Relaxed structures from a DFT study of interstitial Zn at the Al core of the 30° Shockley partial in AlP (F-43m)

They can include metastable forms and reference structures, such as a clean host or a free molecule. Learned potentials proposed many of the starting structures, and made any amorphous part.

The defect in the dipole's cell (Al288P288Zn, charge +2), relaxed in r2SCAN:
577
Lattice="20.7067 -18.9869 0.9243 19.6401 18.9869 -0.847 0 0 15.4947" pbc="T T T"
P 12.067 9.086 -0.369
Al 14.321 9.864 -0.255
Al 27.743 9.866 -0.305
P 16.599 5.922 -0.206
P 23.319 5.913 -0.173
Al 18.84 6.703 -0.173
Al 25.544 6.705 -0.221
P 18.816 9.074 -0.187
P 25.519 9.07 -0.228
Al 21.053 9.859 -0.18
P 14.349 12.246 -0.234
Al 16.603 13.026 -0.156
Al 23.289 13.018 -0.175
Al 23.376 3.546 -0.115
P 21.057 12.23 -0.147
P 16.665 15.402 -0.071
P 23.311 15.388 -0.103
Al 14.691 0.403 0.034
Al 21.27 0.385 0.022
Al 18.919 16.208 -0.049
Zn 30.982 -0.569 0.119
P 12.53 -0.445 0.124
Al 25.918 -2.775 0.21
P 30.561 -3.413 0.345
Al 12.555 -2.82 0.27
Al 10.36 -6.08 0.448
Al 30.546 -5.871 0.447
P 10.396 -3.755 0.451
P 8.103 -6.767 0.57
Al 5.885 -2.795 0.68
Al 32.899 -2.768 0.808
P 5.934 -0.411 0.811
Al 3.779 0.43 0.915
P 39.799 -0.402 1.015
Al 37.584 0.405 1.071
P 4.091 2.785 1.156
Al 6.367 3.553 1.221
P 33.116 -0.377 1.257
P 6.422 5.927 1.321
Al 33.333 3.627 1.422
P 33.361 5.982 1.459
Al 8.682 6.687 1.494
Al 10.941 9.899 1.544
P 9.253 -0.594 1.609
P 11.028 2.715 1.603
P 31.1 2.942 1.59
P 13.213 5.92 1.641
Al 28.88 6.766 1.609
P 28.871 9.119 1.619
Al 13.266 3.547 1.715
P 26.675 5.923 1.707
Al 15.462 6.704 1.717
P 15.449 9.078 1.692
Al 17.695 9.861 1.747
Al 24.402 9.857 1.717
P 24.398 12.225 1.746
P 29.08 -0.399 1.814
P 17.793 2.76 1.819
P 24.509 2.757 1.825
Al 20.027 3.547 1.831
Al 26.725 3.554 1.759
P 19.964 5.915 1.771
Al 22.197 6.703 1.763
P 22.171 9.071 1.753
P 17.713 12.236 1.781
Al 19.955 13.027 1.799
Al 24.625 0.393 1.94
P 20.007 15.401 1.88
Al 22.245 16.206 1.859
P 15.719 -0.398 2.024
P 22.413 -0.409 1.967
Al 11.357 0.385 1.977
Al 17.939 0.395 1.976
P 18.089 -16.212 2.123
Al 20.33 -15.413 2.085
P 20.322 -3.561 2.099
Al 15.849 -2.767 2.129
Al 22.552 -2.776 2.103
P 20.393 -13.042 2.163
Al 22.636 -12.253 2.171
Al 15.948 -12.229 2.224
P 15.944 -9.865 2.248
P 22.657 -9.88 2.197
Al 18.177 -9.082 2.202
Al 24.902 -9.096 2.239
P 18.15 -6.714 2.185
P 24.895 -6.719 2.21
Al 20.383 -5.93 2.167
P 13.633 -3.571 2.228
P 27.094 -3.551 2.18
Al 29.329 -2.747 2.248
Al 13.676 -5.942 2.267
Al 27.138 -5.93 2.278
Al 9.225 -2.899 2.302
P 29.41 -9.906 2.375
Al 11.47 -9.106 2.379
P 11.455 -6.747 2.409
P 31.67 -6.684 2.417
Al 31.13 0.743 2.376
Al 6.984 -5.982 2.517
Al 33.94 -5.957 2.626
P 7 -3.617 2.567
Al 7.244 0.396 2.621
P 34.008 -3.579 2.734
Al 36.28 -2.788 2.807
P 2.752 -0.405 2.861
Al 0.546 0.407 2.911
P 36.501 -0.419 3.009
P 7.544 2.718 3.142
Al 34.321 0.394 3.197
P 34.404 2.776 3.334
Al 32.248 6.759 3.414
Al 9.825 3.462 3.476
P 9.818 5.858 3.458
P 30 6.044 3.542
P 12.065 9.083 3.503
Al 30.04 3.707 3.568
Al 12.062 6.691 3.556
Al 25.551 6.713 3.645
P 25.527 9.08 3.643
Al 14.32 9.857 3.621
Al 27.75 9.886 3.568
P 14.348 12.235 3.647
P 14.401 2.755 3.69
P 27.871 2.77 3.687
Al 16.649 3.544 3.736
P 16.591 5.915 3.668
P 23.325 5.919 3.698
Al 18.834 6.702 3.7
P 18.816 9.074 3.686
Al 21.055 9.864 3.692
P 21.068 12.238 3.726
Al 16.599 13.019 3.722
Al 23.303 13.031 3.697
Al 27.994 0.401 3.835
P 21.162 2.757 3.776
Al 23.383 3.552 3.752
P 16.661 15.393 3.816
P 23.36 15.408 3.769
Al 18.91 16.2 3.832
P 19.085 -0.403 3.907
P 25.779 -0.402 3.882
Al 14.531 0.394 3.925
Al 21.298 0.391 3.891
P 21.436 -16.208 4.014
Al 23.686 -15.412 4.024
Al 19.2 -2.77 4.028
P 12.274 -0.409 4.043
Al 16.996 -15.409 4.081
P 17.047 -13.037 4.147
P 23.754 -13.04 4.11
Al 19.284 -12.245 4.109
P 19.294 -9.874 4.136
Al 21.533 -9.087 4.131
P 21.515 -6.715 4.111
Al 17.034 -5.929 4.124
Al 23.755 -5.933 4.134
P 16.978 -3.562 4.061
P 23.702 -3.56 4.057
Al 12.49 -2.774 4.148
Al 25.937 -2.768 4.091
Al 26.004 -12.256 4.173
P 26.036 -9.877 4.188
Al 14.832 -9.084 4.197
P 14.808 -6.722 4.188
P 28.3 -6.697 4.236
P 30.58 -3.458 4.232
P 12.606 -9.878 4.284
Al 28.286 -9.092 4.289
Al 10.306 -5.917 4.329
Al 30.544 -5.871 4.327
P 10.257 -3.511 4.34
P 8.096 -6.737 4.444
Al 5.961 -2.792 4.548
P 6.228 -0.416 4.638
Al 32.876 -2.765 4.66
Al 3.964 0.396 4.763
P 39.78 -0.412 4.906
Al 31.142 0.661 4.921
Al 37.585 0.403 4.972
P 4.121 2.766 5.021
P 33.205 -0.437 5.103
Al 6.385 3.541 5.077
P 6.429 5.918 5.183
Al 33.357 3.649 5.295
P 33.369 5.999 5.337
Al 8.685 6.684 5.361
Al 10.942 9.893 5.419
P 10.982 2.685 5.503
P 31.142 2.934 5.497
P 13.201 5.901 5.518
Al 28.876 6.777 5.489
P 28.869 9.128 5.496
Al 13.242 3.522 5.599
Al 26.721 3.564 5.61
P 19.963 5.917 5.641
P 26.672 5.931 5.576
Al 15.453 6.693 5.593
Al 22.195 6.704 5.631
P 15.446 9.069 5.569
P 22.169 9.072 5.625
Al 17.693 9.856 5.621
Al 24.4 9.856 5.587
P 24.393 12.222 5.623
P 17.794 2.761 5.686
P 24.51 2.759 5.691
Al 20.025 3.55 5.697
P 17.715 12.23 5.655
Al 19.956 13.024 5.671
Al 22.251 16.209 5.721
P 15.73 -0.405 5.831
P 22.422 -0.405 5.841
P 29.179 -0.365 5.786
Al 17.942 0.396 5.812
Al 24.64 0.393 5.805
P 20.014 15.398 5.75
P 18.095 -16.211 6
Al 20.333 -15.408 5.962
P 20.394 -13.037 6.038
Al 22.635 -12.244 6.046
Al 20.387 -5.927 6.043
P 20.327 -3.557 5.978
Al 15.848 -2.772 5.984
Al 22.558 -2.772 5.976
Al 15.958 -12.22 6.099
P 15.949 -9.858 6.128
P 22.659 -9.872 6.071
Al 18.182 -9.077 6.079
Al 24.904 -9.089 6.115
P 18.154 -6.709 6.065
P 24.901 -6.712 6.084
Al 13.679 -5.946 6.123
P 13.633 -3.579 6.059
P 27.118 -3.54 6.055
Al 29.36 -2.721 6.103
Al 11.233 0.374 6.062
P 29.41 -9.91 6.246
Al 11.47 -9.106 6.218
P 11.457 -6.75 6.213
Al 27.145 -5.922 6.15
P 31.669 -6.697 6.292
Al 6.979 -5.991 6.405
Al 9.197 -2.894 6.404
Al 33.934 -5.96 6.503
P 6.977 -3.631 6.482
P 33.993 -3.583 6.596
Al 36.265 -2.788 6.684
P 2.783 -0.399 6.671
Al 7.119 0.417 6.711
Al 0.571 0.406 6.754
P 36.482 -0.416 6.905
Al 34.3 0.429 6.998
P 7.504 2.753 7.038
P 9.206 -0.584 7.082
P 34.425 2.792 7.201
P 9.811 5.87 7.334
Al 32.241 6.777 7.284
Al 9.801 3.48 7.364
Al 29.998 3.675 7.413
P 30.003 6.018 7.413
Al 12.06 6.693 7.431
P 12.066 9.082 7.378
Al 27.742 9.87 7.448
P 16.597 5.922 7.543
Al 25.539 6.713 7.514
P 25.517 9.076 7.515
Al 14.321 9.858 7.496
P 14.349 12.237 7.522
P 14.426 2.759 7.56
P 21.148 2.756 7.643
P 27.829 2.793 7.563
Al 16.662 3.556 7.606
Al 23.369 3.552 7.615
P 23.315 5.918 7.568
Al 18.838 6.703 7.574
P 18.816 9.073 7.561
Al 21.053 9.859 7.567
P 21.058 12.229 7.602
Al 16.601 13.021 7.595
Al 23.289 13.017 7.573
P 23.312 15.387 7.647
Al 21.259 0.388 7.748
Al 27.974 0.435 7.66
P 16.666 15.396 7.685
Al 18.921 16.203 7.704
P 19.039 -0.401 7.776
P 25.776 -0.4 7.756
Al 14.689 0.404 7.779
P 21.446 -16.209 7.884
Al 23.696 -15.414 7.887
P 16.957 -3.556 7.935
P 23.707 -3.558 7.93
Al 19.183 -2.768 7.898
P 12.529 -0.445 7.87
Al 17.015 -15.403 7.957
P 17.053 -13.034 8.022
P 23.757 -13.042 7.976
Al 26.01 -12.267 8.041
Al 19.288 -12.243 7.985
P 19.298 -9.873 8.011
Al 21.535 -9.086 8.007
P 21.518 -6.715 7.985
Al 17.022 -5.925 7.998
Al 23.758 -5.931 8.007
Al 12.554 -2.819 8.017
Al 25.943 -2.767 7.956
P 26.036 -9.885 8.06
Al 14.821 -9.077 8.071
P 14.791 -6.712 8.064
P 28.294 -6.705 8.111
P 30.561 -3.48 8.106
P 12.585 -9.85 8.159
Al 28.284 -9.099 8.162
Al 10.36 -6.079 8.196
Al 30.539 -5.888 8.201
P 10.396 -3.755 8.199
P 8.102 -6.764 8.32
Al 5.887 -2.795 8.429
Al 32.841 -2.792 8.515
P 5.937 -0.412 8.562
Al 3.782 0.429 8.669
P 39.82 -0.408 8.774
Al 37.612 0.401 8.838
P 33.081 -0.413 8.862
P 4.091 2.784 8.906
Al 6.367 3.552 8.969
P 6.421 5.925 9.069
Al 33.37 3.645 9.154
P 33.357 5.992 9.2
Al 8.682 6.683 9.242
Al 31.092 0.648 9.272
P 31.125 2.932 9.349
Al 10.942 9.89 9.294
P 9.255 -0.594 9.358
P 11.028 2.715 9.351
P 13.213 5.92 9.39
P 26.661 5.947 9.448
Al 28.877 6.761 9.365
P 15.449 9.077 9.445
P 28.871 9.115 9.373
Al 13.267 3.547 9.463
Al 26.684 3.588 9.484
P 19.963 5.914 9.517
Al 15.462 6.703 9.468
Al 22.195 6.703 9.508
P 22.17 9.071 9.5
Al 17.696 9.859 9.497
Al 24.401 9.858 9.463
P 17.714 12.233 9.531
P 24.398 12.225 9.494
Al 19.955 13.024 9.548
P 29.085 -0.395 9.648
Al 24.577 0.396 9.643
P 17.791 2.759 9.564
P 24.484 2.762 9.557
Al 20.023 3.546 9.574
P 20.008 15.398 9.632
Al 22.246 16.204 9.61
P 22.378 -0.413 9.689
Al 11.359 0.386 9.725
Al 17.935 0.394 9.719
Al 20.341 -15.412 9.837
P 20.316 -3.564 9.842
Al 22.545 -2.777 9.841
P 15.716 -0.399 9.769
P 18.104 -16.213 9.877
P 20.397 -13.041 9.913
Al 22.639 -12.252 9.919
P 22.658 -9.878 9.946
Al 18.177 -9.082 9.949
P 18.149 -6.715 9.932
Al 20.382 -5.932 9.913
P 27.105 -3.545 9.932
Al 15.848 -2.768 9.876
Al 15.952 -12.226 9.97
P 15.943 -9.864 9.995
Al 24.903 -9.095 9.987
P 24.896 -6.717 9.958
Al 13.675 -5.943 10.015
Al 27.139 -5.928 10.024
P 13.632 -3.572 9.976
Al 29.354 -2.76 9.987
P 29.409 -9.912 10.123
Al 11.468 -9.106 10.128
Al 9.226 -2.899 10.05
P 11.455 -6.748 10.158
P 31.668 -6.7 10.168
Al 6.984 -5.98 10.267
P 7.001 -3.616 10.316
Al 33.93 -5.948 10.371
Al 7.247 0.396 10.37
P 33.979 -3.565 10.461
Al 36.255 -2.786 10.545
P 2.754 -0.407 10.615
P 36.442 -0.41 10.736
Al 0.548 0.405 10.671
Al 34.253 0.433 10.817
P 7.545 2.718 10.89
P 34.404 2.793 11.071
Al 9.826 3.462 11.225
P 9.819 5.858 11.207
Al 32.239 6.74 11.165
Al 29.976 3.634 11.319
P 29.999 5.983 11.285
Al 12.063 6.691 11.306
P 12.066 9.083 11.255
Al 27.749 9.885 11.318
P 14.403 2.754 11.438
P 27.787 2.796 11.417
P 16.593 5.913 11.418
P 23.32 5.919 11.445
Al 18.836 6.699 11.449
Al 25.542 6.719 11.397
P 18.818 9.072 11.435
P 25.524 9.084 11.392
Al 14.318 9.865 11.37
Al 21.056 9.861 11.441
P 14.342 12.247 11.393
Al 23.304 13.028 11.446
Al 27.812 0.441 11.473
P 21.152 2.755 11.52
Al 16.652 3.542 11.485
Al 23.37 3.552 11.496
P 21.07 12.235 11.474
Al 16.596 13.025 11.467
P 23.361 15.406 11.518
P 25.652 -0.417 11.591
Al 21.283 0.388 11.629
P 16.649 15.401 11.554
Al 18.901 16.202 11.576
P 19.073 -0.408 11.651
Al 14.535 0.393 11.675
P 21.438 -16.21 11.768
Al 17 -15.406 11.826
Al 23.687 -15.413 11.775
P 16.973 -3.567 11.808
P 23.68 -3.571 11.799
Al 19.195 -2.775 11.773
Al 25.909 -2.774 11.822
P 12.276 -0.409 11.791
P 17.043 -13.037 11.895
P 23.753 -13.041 11.859
Al 26.004 -12.259 11.92
Al 19.281 -12.247 11.857
P 19.289 -9.877 11.884
P 26.033 -9.88 11.936
Al 14.825 -9.095 11.945
Al 21.528 -9.092 11.879
P 14.803 -6.73 11.935
P 21.506 -6.722 11.858
Al 17.029 -5.935 11.871
Al 23.745 -5.942 11.879
Al 12.491 -2.775 11.897
P 12.598 -9.895 12.032
Al 28.283 -9.097 12.035
P 28.293 -6.705 11.984
P 30.568 -3.477 11.983
Al 10.307 -5.918 12.078
Al 30.538 -5.884 12.073
P 10.258 -3.513 12.088
P 8.096 -6.738 12.193
Al 5.961 -2.792 12.297
Al 32.848 -2.745 12.392
P 6.229 -0.415 12.387
Al 3.966 0.396 12.513
P 39.743 -0.407 12.648
P 33.079 -0.38 12.696
Al 37.535 0.403 12.708
P 4.123 2.765 12.771
Al 6.386 3.542 12.826
P 6.43 5.92 12.931
Al 33.32 3.608 13.043
P 33.347 5.965 13.085
Al 8.686 6.686 13.109
P 31.095 2.848 13.218
Al 28.878 6.757 13.233
P 28.87 9.111 13.237
Al 10.942 9.897 13.169
P 10.984 2.685 13.251
Al 13.244 3.522 13.347
P 13.202 5.901 13.267
P 26.664 5.934 13.326
Al 15.455 6.695 13.34
P 15.446 9.072 13.314
Al 24.4 9.853 13.339
P 28.903 -0.415 13.354
Al 31.037 0.512 13.443
P 17.797 2.758 13.437
P 24.486 2.756 13.44
Al 26.689 3.571 13.375
P 19.965 5.913 13.392
Al 22.196 6.701 13.384
P 22.17 9.068 13.374
Al 17.694 9.858 13.368
P 17.713 12.234 13.399
P 24.393 12.219 13.373
Al 19.956 13.026 13.416
Al 24.59 0.39 13.549
Al 20.029 3.545 13.45
P 20.01 15.401 13.492
Al 22.248 16.21 13.466
P 15.733 -0.407 13.582
P 22.386 -0.415 13.588
Al 17.947 0.392 13.565
P 18.081 -16.215 13.75
Al 20.323 -15.413 13.711
P 20.315 -3.566 13.725
Al 15.848 -2.775 13.733
Al 22.543 -2.78 13.722
P 20.388 -13.043 13.786
Al 15.939 -12.239 13.848
Al 22.63 -12.25 13.794
P 22.652 -9.879 13.819
Al 18.171 -9.088 13.826
P 18.145 -6.719 13.812
P 24.886 -6.725 13.831
Al 20.379 -5.935 13.791
P 13.633 -3.583 13.807
P 27.067 -3.565 13.795
Al 29.288 -2.734 13.804
Al 11.235 0.375 13.81
P 15.937 -9.874 13.876
Al 24.897 -9.099 13.862
Al 13.678 -5.951 13.871
Al 27.127 -5.939 13.894
P 29.411 -9.907 13.994
Al 11.468 -9.115 13.968
P 11.457 -6.757 13.961
P 31.671 -6.688 14.041
Al 6.979 -5.991 14.153
Al 33.932 -5.937 14.247
P 6.978 -3.631 14.229
Al 9.198 -2.894 14.151
P 33.979 -3.549 14.336
Al 36.257 -2.778 14.425
P 2.771 -0.398 14.414
Al 0.554 0.406 14.492
Al 7.121 0.418 14.458
P 36.411 -0.405 14.637
Al 34.195 0.402 14.726
P 9.207 -0.584 14.828
P 7.506 2.754 14.786
P 34.385 2.77 14.952
Al 32.234 6.76 15.039
Al 9.802 3.482 15.112
P 9.812 5.873 15.082
Al 29.992 3.644 15.154
P 29.998 5.997 15.155
Al 12.06 6.695 15.179
P 14.428 2.758 15.308
P 27.818 2.769 15.297
Al 27.903 0.404 15.354
P 21.154 2.752 15.4
Al 16.664 3.555 15.355
P 19.047 -0.403 15.534
P 25.717 -0.414 15.499
P 21.441 -16.21 15.63
Al 23.693 -15.413 15.634
Al 19.184 -2.77 15.649
Al 16.98 -15.416 15.702
P 23.757 -13.041 15.723
Al 19.276 -12.251 15.731
P 21.51 -6.723 15.733
Al 17.02 -5.928 15.747
P 16.957 -3.559 15.684
P 23.688 -3.57 15.678
P 17.039 -13.045 15.769
Al 26.01 -12.265 15.788
P 19.29 -9.88 15.758
P 26.039 -9.882 15.808
Al 14.817 -9.084 15.82
Al 21.528 -9.094 15.754
P 14.789 -6.717 15.812
Al 23.748 -5.941 15.755
P 12.583 -9.864 15.907
Al 28.289 -9.092 15.909
P 28.298 -6.691 15.856
